{"formula": "Ti₆CO₂", "sg": "P3̄1m, trigonal", "xc": "r²SCAN with the coupling to phonons", "r2SCAN electronic specific heat coefficient γ, including any spin-orbit correction [mJ/(mol K²)]": 34.73}